Simulation summary

barium indium antimonide (BaIn2Sb) (space group P4mm, tetragonal), tin at the indium position, 1/16 substitution; r2SCAN+SOC (remark: doubtful: it includes the strain energy of another functional's geometry); ΔE_sub: 0.40 eV
copper fluoride (CuF3) (space group Im-3, cubic), neutral native copper interstitial, 32-site supercell; r²SCAN; maximum change in position of a host atom: 0.283 Å
Y2ZnAl (space group P4/mmm), (110) surface, 5.0 Å film; r²SCAN (remark: doubtful); D(E) averaged from about 0.2 eV below to about 0.2 eV above EF: 1.075 states/eV per atom
Na2AuCoO4 (space group Amm2), (010) surface, 5.4 Å film; HSE06 (remark: not the ground state); largest single-site spin moment (m_max): 1.745 μ_B
strontium palladium fluoride (SrPdF6) (space group R-3m, rhombohedral), (11-20) surface plane, film 3.6 angstroms in thickness; r2SCAN+rVV10; CBM depth below vacuum: 6.12 eV
La2AgCu4Ge3 (space group P-4m2), neutral Ge vacancy (5-fold site), 30-atom cell, from the pure elements; r²SCAN; E_form: 1.70 eV
Hf3SiC (space group Cmcm, orthorhombic), (110) surface plane, film 6.5 angstroms in thickness; HSE06 (remark: doubtful: it includes the strain energy of another functional's geometry); surface energy: 2.55 J m-2
tantalum niobium tungsten silicide (Ta2NbWSi8) (space group P2/m, monoclinic), hafnium at the tantalum position (site 2 of 2), 1/8 substitution; PET-OMat-S (machine-learned potential); ΔE_sub: 0.40 eV
CoB2SnO6 (space group R-3, rhombohedral), nitrogen at the oxygen position, 1/18 substitution; r²SCAN; net spin magnetic moment per cell: 10 μ_B; largest single-site spin moment (m_max): 2.833 μ_B
LaCu2InGe (space group P4/nmm), (100) surface, 6.4 Å film; PBEsol; theoretical bandgap energy: 0.00 eV
wolframite-type WZnO4, gold at the zinc position, 1/4 substitution; HISS; theoretical ε(lowest unoccupied) − ε(highest occupied): 2.176 eV; net spin magnetic moment per cell: 1 μ_B; largest single-site spin moment (m_max): 0.617 μ_B
rubidium sodium selenide (RbNaSe) (space group P4/nmm, tetragonal), (100) surface plane, film 12.0 angstroms in thickness; PBEsol; valence band maximum below the vacuum level: 3.77 eV
CoSb2-type IrN2, tellurium at the iridium position, 1/16 substitution; LDA; theoretical largest Eg near the Fermi energy: 0.223 eV; theoretical ε(lowest unoccupied) − ε(highest occupied): 0.000 eV
I (space group P2/c, monoclinic), neutral hydrogen interstitial, 32-site supercell; r2SCAN+D3(BJ); net spin magnetic moment per cell: 0.999 μ_B; largest single-site spin moment (m_max): 0.221 μ_B
cubic V2ZrO7 (space group Pa-3, cubic), lutetium at the zirconium position, 1/4 substitution; r²SCAN; theoretical largest Eg near the Fermi energy: 2.959 eV; theoretical ε(lowest unoccupied) − ε(highest occupied): 0.000 eV; vs experiment: undoped V2ZrO7 (Pa-3): optical gap 2.05 eV (ceramic, 298 K, UV-vis absorption)
Co-Ag-Cu compound CoAg3Cu2 (space group C2/m, monoclinic); PBEsol; D(E) averaged from about 0.2 eV below to about 0.2 eV above EF: 0.764 states/eV per atom; spin polarization near EF: -61.52 %; G_Hill: 37.34 GPa; polycrystalline Young's modulus (Hill): 103.0 GPa; largest single-site spin moment (m_max): 1.552 μ_B; Hill-averaged Poisson ratio: 0.379
Ba-Sr-Pt compound BaSrPt (space group P3m1, trigonal); r²SCAN; lattice constant a: 4.483 Å; lattice parameter c: 7.328 Å
Al5NP4 (space group I-4), neutral P-on-Al antisite (next to 4 P), 30-atom cell; r²SCAN; theoretical largest Eg near the Fermi energy: 1.755 eV; theoretical ε(lowest unoccupied) − ε(highest occupied): 0.000 eV
barium calcium cobalt oxide (BaCaCo2O5) (space group P4/mmm, tetragonal); PBEsol; D(E) averaged from about 0.4 eV below to about 0.4 eV above EF: 0.755 states/eV per atom; spin polarization near EF: -57.80 %; largest single-site spin moment (m_max): 1.388 μ_B
cadmium zinc selenide (Cd3Zn4Se7) (space group R3, rhombohedral), neutral vacancy on the selenium sublattice (next to 2 Cd and 2 Zn), relative to the pure elements, supercell of 28 atoms; LDA (remark: doubtful: it includes the strain energy of another functional's geometry); E_form: 3.14 eV
Ba-Cu-Ga compound Ba2CuGa7 (space group Cmm2, orthorhombic), silicon at the gallium position (site 1 of 5), 1/21 substitution; r2SCAN+SOC (remark: doubtful); D(E) averaged from about 0.4 eV below to about 0.4 eV above EF: 0.317 states/eV per atom
Nb2RuSi2 (space group P4/mbm), (100) surface, 6.1 Å film; PBEsol+DMFT; theoretical bandgap energy: 0.00 eV
Ti-Ni-Au compound Ti2NiAu (space group P4mm, tetragonal); HSE06; D(E) averaged from about 0.4 eV below to about 0.4 eV above EF: 0.501 states/eV per atom
magnesium mercury telluride (MgHg2Te3) (space group P3m1, trigonal), bismuth at the tellurium position (site 3 of 6), 1/18 substitution; PBEsol (remark: doubtful); net spin magnetic moment per cell: 0.468 μ_B; largest single-site spin moment (m_max): 0.063 μ_B
calcium zirconium oxide (Ca2ZrO4) (space group Pbam, orthorhombic), phosphorus at the oxygen position (5-fold site), 1/16 substitution; HSE06; lattice constant a: 5.725 Å; b-axis lattice constant: 10.20 Å; lattice parameter c: 3.335 Å; average nearest-neighbor distance at the doped site: 2.609 Å; change in cell volume per atom: 5.242 %
scandium zirconium nitride (Sc3ZrN4) (space group Cmmm, orthorhombic), neutral vacancy on the nitrogen sublattice (next to 4 Sc and 2 Zr), 32-site supercell; HSE06; D(E) averaged from about 0.4 eV below to about 0.4 eV above EF: 0.171 states/eV per atom
calcium nickel indium germanide (Ca3NiIn3Ge2) (space group P-62m, hexagonal); PET-OMat-S (machine-learned potential); G_Hill: 30.86 GPa; polycrystalline Young's modulus (Hill): 76.82 GPa; C11: 88.43 GPa; C12: 22.26 GPa; C13: 40.26 GPa; C33: 68.83 GPa
ordered Cd0.5Hg0.5S0.5Se0.5 (space group Cm, monoclinic), neutral vacancy on the selenium sublattice (next to 1 Cd and 3 Hg), relative to the pure elements, supercell of 32 atoms; SG4 (remark: doubtful: it includes the strain energy of another functional's geometry); E_form: 1.56 eV
tantalum niobium phosphide (Ta2NbP3) (space group R32, rhombohedral), (10-10) surface plane, film 6.6 angstroms in thickness; HSE06; work function: 4.28 eV
L21 CuNi2Sb; r2SCAN+rVV10; average volume per atom: 12.8 Å³ per atom
GdCuOSe (space group P4/nmm); LDA+U+SOC; largest single-site spin moment (m_max): 6.813 μ_B; maximum absolute local orbital moment: 0.014 μ_B
fluorite-type Al2Au, gallium at the gold position, 7.69% Ga doping; r²SCAN; lattice constant a: 6.010 Å; average of the 8 shortest interatomic distances from the doping site: 2.634 Å; change in cell volume per atom: -0.051 %